{"formula": "ZrO₂:Fe (6.25 cat%) in the monoclinic P21/c phase with compensating V_O on 1.56% of sites", "case": "relaxed lattice parameters and positions (zero stress), one Zr₃₀Fe₂O₆₃ SQS, no configurational averaging", "xc": "HSE06 on r²SCAN+rVV10 geometries", "remark": "not checked against measurements", "E_HOMO − E_HOMO(polar Pca2_1 phase), anion-aligned [eV]": -0.05, "conduction band minimum relative to that of the polar Pca21 phase (aligned at the anions) [eV]": -0.24}
{"formula": "tetragonal (P42/nmc) Hf0.5Zr0.5O2 with Al on 12.5% of the cation sites, Ge on 6.25% of the cation sites and compensating vacancies on 3.12% of the O sites", "case": "stress-free, one quasi-random Hf13Zr13Al4Ge2O62 cell", "xc": "HSE06 on r²SCAN+rVV10 geometries", "remark": "not checked against measurements; the polar phase is strongly distorted; the tetragonal cell is distorted, and is tetragonal only on average", "E_HOMO − E_HOMO(polar Pca2_1 phase), anion-aligned [eV]": -0.04, "conduction band minimum relative to that of the polar Pca21 phase (aligned at the anions) [eV]": 0.23}
{"formula": "tetragonal (P42/nmc) Hf0.25Zr0.75O2 with uncompensated vacancies on 4.69% of the O sites", "case": "stress-free, one quasi-random Zr24Hf8O61 cell", "xc": "HSE06 on r²SCAN+rVV10 geometries", "remark": "not checked against measurements", "E_HOMO − E_HOMO(polar Pca2_1 phase), anion-aligned [eV]": 0.60, "conduction band minimum relative to that of the polar Pca21 phase (aligned at the anions) [eV]": -0.05}
{"formula": "ZrO₂:La,Ti (P21/c monoclinic), La on 6.25% and Ti on 3.12% of cation sites, compensating vacancies on 1.56% of O sites", "case": "relaxed lattice parameters and positions (zero stress), one Zr₂₉La₂TiO₆₃ SQS, no configurational averaging", "xc": "HSE06 on r²SCAN+rVV10 geometries", "remark": "not checked against measurements", "E_HOMO − E_HOMO(polar Pca2_1 phase), anion-aligned [eV]": -0.02, "conduction band minimum relative to that of the polar Pca21 phase (aligned at the anions) [eV]": -0.28}
{"formula": "Dy:HfO₂ in the antipolar Pbca phase, 18.8 cation% Dy, with compensating V_O on 4.69% of O sites", "case": "relaxed lattice parameters and positions (zero stress), one Hf₂₆Dy₆O₆₁ SQS, no configurational averaging", "xc": "HSE06 on r²SCAN+rVV10 geometries", "remark": "not checked against measurements; the polar phase is strongly distorted; a more distorted form of the stress-free antipolar phase is lower; 4f levels left out", "E_HOMO − E_HOMO(polar Pca2_1 phase), anion-aligned [eV]": -0.13, "conduction band minimum relative to that of the polar Pca21 phase (aligned at the anions) [eV]": -0.08}
{"formula": "antipolar orthorhombic (Pbca) ZrO2 with La on 6.25% of the cation sites, Y on 6.25% of the cation sites and compensating vacancies on 3.12% of the O sites", "case": "stress-free, one quasi-random Zr28La2Y2O62 cell", "xc": "HSE06 on r²SCAN+rVV10 geometries", "remark": "not checked against measurements; the polar phase is strongly distorted", "E_HOMO − E_HOMO(polar Pca2_1 phase), anion-aligned [eV]": -0.11, "conduction band minimum relative to that of the polar Pca21 phase (aligned at the anions) [eV]": 0.08}
{"formula": "antipolar orthorhombic (Pbca) HfO2 with Al on 6.25% of the cation sites, Y on 6.25% of the cation sites and compensating vacancies on 3.12% of the O sites", "case": "stress-free, one quasi-random Hf28Al2Y2O62 cell", "xc": "HSE06 on r²SCAN+rVV10 geometries", "remark": "not checked against measurements; the polar phase is strongly distorted", "E_HOMO − E_HOMO(polar Pca2_1 phase), anion-aligned [eV]": -0.08, "conduction band minimum relative to that of the polar Pca21 phase (aligned at the anions) [eV]": -0.15}
{"formula": "antipolar orthorhombic (Pbca) ZrO2 with Si on 12.5% of the cation sites, with the dopants filling adjacent cation planes in turn, normal to the polar phase's a axis", "case": "Zr₂₈Si₄O₆₄ supercell, zero stress", "xc": "HSE06 on r²SCAN+rVV10 geometries", "remark": "not checked against measurements", "E_HOMO − E_HOMO(polar Pca2_1 phase), anion-aligned [eV]": 0.08, "conduction band minimum relative to that of the polar Pca21 phase (aligned at the anions) [eV]": -0.13}
{"formula": "Zr:HfO₂, tetragonal P42/nmc, 25% cation-site substitution, dopants ordered into adjacent cation planes in turn perpendicular to the polar-phase b axis", "case": "Hf₂₄Zr₈O₆₄ supercell, zero stress", "xc": "HSE06 on r²SCAN+rVV10 geometries", "remark": "not checked against measurements", "E_HOMO − E_HOMO(polar Pca2_1 phase), anion-aligned [eV]": -0.19, "conduction band minimum relative to that of the polar Pca21 phase (aligned at the anions) [eV]": 0.12}
{"formula": "Hf₀.₅Zr₀.₅O₂:La,Ga (P21/c monoclinic), La on 6.25% and Ga on 6.25% of cation sites, compensating vacancies on 3.12% of O sites", "case": "relaxed lattice parameters and positions (zero stress), one Hf₁₄Zr₁₄La₂Ga₂O₆₂ SQS, no configurational averaging", "xc": "HSE06 on r²SCAN+rVV10 geometries", "remark": "not checked against measurements", "E_HOMO − E_HOMO(polar Pca2_1 phase), anion-aligned [eV]": -0.03, "conduction band minimum relative to that of the polar Pca21 phase (aligned at the anions) [eV]": 0.39}
{"formula": "antipolar orthorhombic (Pbca) HfO2 with Zr on 75% of the cation sites, with the dopants filling adjacent cation planes in turn, normal to the polar phase's c axis", "case": "stress-free, Zr24Hf8O64 cell", "xc": "HSE06 on r²SCAN+rVV10 geometries", "remark": "not checked against measurements", "E_HOMO − E_HOMO(polar Pca2_1 phase), anion-aligned [eV]": -0.13, "conduction band minimum relative to that of the polar Pca21 phase (aligned at the anions) [eV]": -0.18}
{"formula": "antipolar orthorhombic Pbca Hf₀.₅Zr₀.₅O₂ with cation fractions of 12.5% gallium and 12.5% niobium", "case": "relaxed lattice parameters and positions (zero stress), one Hf₁₂Zr₁₂Ga₄Nb₄O₆₄ SQS, no configurational averaging", "xc": "HSE06 on r²SCAN+rVV10 geometries", "remark": "not checked against measurements", "E_HOMO − E_HOMO(polar Pca2_1 phase), anion-aligned [eV]": -0.11, "conduction band minimum relative to that of the polar Pca21 phase (aligned at the anions) [eV]": -0.12}
{"formula": "monoclinic (P21/c) ZrO2 with Gd on 3.12% of the cation sites, Ga on 3.12% of the cation sites and compensating vacancies on 1.56% of the O sites", "case": "stress-free, one quasi-random Zr30GdGaO63 cell", "xc": "HSE06 on r²SCAN+rVV10 geometries", "remark": "not checked against measurements; 4f levels left out", "E_HOMO − E_HOMO(polar Pca2_1 phase), anion-aligned [eV]": -0.03, "conduction band minimum relative to that of the polar Pca21 phase (aligned at the anions) [eV]": 0.12}
{"formula": "antipolar Pbca-Hf₀.₅Zr₀.₅O₂ with 12.5% of the host cations replaced by tin", "case": "relaxed lattice parameters and positions (zero stress), one Hf₁₄Zr₁₄Sn₄O₆₄ SQS, no configurational averaging", "xc": "HSE06 on r²SCAN+rVV10 geometries", "remark": "not checked against measurements", "E_HOMO − E_HOMO(polar Pca2_1 phase), anion-aligned [eV]": -0.11, "conduction band minimum relative to that of the polar Pca21 phase (aligned at the anions) [eV]": -0.08}
{"formula": "La-doped, O-deficient tetragonal Hf₀.₅Zr₀.₅O₂ (P42/nmc) with La on 18.8% of cation sites and compensating vacancies on 4.69% of O sites", "case": "relaxed lattice parameters and positions (zero stress), one Hf₁₃Zr₁₃La₆O₆₁ SQS, no configurational averaging", "xc": "HSE06 on r²SCAN+rVV10 geometries", "remark": "not checked against measurements; the polar phase is strongly distorted; the tetragonal cell is distorted, and is tetragonal only on average; nearer to cubic than to tetragonal", "E_HOMO − E_HOMO(polar Pca2_1 phase), anion-aligned [eV]": 0.16, "conduction band minimum relative to that of the polar Pca21 phase (aligned at the anions) [eV]": 0.12}
{"formula": "ZrO₂:Co (9.38 cat%) in the monoclinic P21/c phase with compensating V_O on 4.69% of sites", "case": "relaxed lattice parameters and positions (zero stress), one Zr₂₉Co₃O₆₁ SQS, no configurational averaging", "xc": "HSE06 on r²SCAN+rVV10 geometries", "remark": "not checked against measurements", "E_HOMO − E_HOMO(polar Pca2_1 phase), anion-aligned [eV]": -0.04, "conduction band minimum relative to that of the polar Pca21 phase (aligned at the anions) [eV]": -0.07}